crystal, symmetry, system, measured, method, E_f [eV/atom]
Ta3HgC2S2, R-3m, -, -, r²SCAN, -0.79
vanadium technetium arsenide (VTc2As), "Fm-3m, no. 225", -, -, r2SCAN+rVV10, -0.29
GaAsO4, "P-42_1m, no. 113", -, GaAsO4 (P3121): formation enthalpy -240.6 kcal/mol (298 K), r2SCAN+rVV10, -1.69
Ti3C2N, "P-3m1, no. 164", -, -, r²SCAN, -1.29
LuSiBO5, "P2_1/c, no. 14", -, -, r²SCAN, -3.14
LaPtIn2, Cmcm, -, -, r²SCAN, -0.90
In4GaAs5, I-4, -, -, HSE06, -0.36
magnesium mercury aluminum selenide (Mg4HgAl2Se8), "P2, no. 3", -, -, r²SCAN, -1.14
bismuth tin niobium sulfide (BiSnNb2S4), "P-3m1, no. 164", without spin polarization, -, r2SCAN+rVV10, -0.95
Sr5La2Pd17, P-3m1, -, -, r²SCAN, -0.67
calcium tungsten molybdenum sulfide (CaWMo2S4), "P-1, no. 2", -, -, r2SCAN+rVV10, -1.10
lanthanum gold antimonide (La2AuSb4), "P-4m2, no. 115", -, -, r²SCAN, -0.94
FeGaSiO5, "Pnma, no. 62", -, -, r²SCAN, -2.26
CaTh(BO3)2, "R-3, no. 148", -, -, r²SCAN, -3.26
TaSeCl, "C2/m, no. 12", -, -, vdW-DF-cx, -1.07
Mg3CdO4, Pmmm, -, -, r²SCAN, -2.46
In4TeSe5, "P1, no. 1", -, -, r²SCAN, -0.61
NdRuSi, P4/nmm, -, -, r2SCAN+rVV10, -0.83
W4C3O2, "R-3m, no. 166", -, -, r²SCAN, -0.80
barium scandium ruthenium antimonide (BaSc4Ru3Sb), "P4/nmm, no. 129", -, -, r²SCAN, -0.76
nickel cadmium germanide (Ni2Cd3Ge), "Fd-3m, no. 227", -, -, r²SCAN, -0.12
iron gallium nitride (Fe2Ga5N7), "Imm2, no. 44", -, -, r²SCAN, -0.45
InAsO4, P2/c, -, InAsO4 (phase not stated): formation enthalpy -1.69 eV/atom (298 K), r2SCAN+rVV10, -1.61
CaHfGeO5, "C2/c, no. 15", -, -, r²SCAN, -3.01